Simulation summary

Y2Si2O7 (P21/m) by r²SCAN => bulk modulus 116 GPa [experimental value: Y2Si2O7 (γ, P21/c): bulk modulus = 112 GPa (ceramic)]
HfZrSe2 (P-6m2) by r2SCAN+rVV10 => bulk modulus 135 GPa
Nd14Cu2P6S7 (Pmmm) by r²SCAN => bulk modulus 88 GPa
TlNbO2Br2 (Amm2) by r2SCAN+rVV10 => bulk modulus 57 GPa
TlSnAs2 (R-3m) by r²SCAN => bulk modulus 58 GPa
KAl2GeAs (P2_1/c) by r2SCAN+rVV10 => bulk modulus 45 GPa
La5Rh3 (I-4) by r²SCAN => bulk modulus 49 GPa
Al2SnTe (I-42d) by r²SCAN => bulk modulus 47 GPa
Ti2SeS (P-6m2) by r²SCAN => bulk modulus 136 GPa
orthorhombic perovskite SmScO3 by r²SCAN => bulk modulus 177 GPa
NaSrCaGeN3 (C2/m) by r²SCAN => bulk modulus 86 GPa
chalcopyrite BeSiN2 by r²SCAN => bulk modulus 238 GPa
HoNbO3 (P21) by r2SCAN+U => bulk modulus 181 GPa
MgNiGeO4 (Imma) by r2SCAN+U+rVV10 => bulk modulus 196 GPa
Sr4Pt6O19 (I23) by GGA-PBEsol => bulk modulus 106 GPa
Ti7GaC8 (Fm-3m) by r²SCAN => bulk modulus 251 GPa
Li5Sc2Ti6C3 (R-3m) by GGA-PBEsol => bulk modulus 50 GPa
Mg2SeS (P-4m2) by r2SCAN+rVV10 => bulk modulus 56 GPa
Ga3Al3O8 (P-1) by r²SCAN => bulk modulus 107 GPa
Ta4CrSi3 (I4/mcm), no spin by r²SCAN => bulk modulus 233 GPa
MgGaTeI2 (R3m) by r2SCAN+rVV10 => bulk modulus 21 GPa
NaAlTe2 (P-1) by r²SCAN => bulk modulus 19 GPa
Pd3Au4 (C2/m) by r²SCAN => bulk modulus 168 GPa
Na2CdF4 (Fd-3m) by r²SCAN => bulk modulus 53 GPa
Zr2Nb3MoB12 (P6/mmm) by r²SCAN => bulk modulus 280 GPa
SnSiS4 (C2/m) by r2SCAN+rVV10 => bulk modulus 32 GPa
BaGa2H (P3m1) by r²SCAN => bulk modulus 43 GPa
HfZrWC3 (P3m1) by GGA-PBEsol => bulk modulus 290 GPa
Ho8Bi3O8Te (P4/mmm) by r²SCAN => bulk modulus 82 GPa
Li4CdGa2 (R-3m) by r²SCAN => bulk modulus 41 GPa
AgCuZnSiTe4 (I-4) by r2SCAN+rVV10 => bulk modulus 55 GPa
PrNdTe2 (R-3m) by r2SCAN+rVV10 => bulk modulus 64 GPa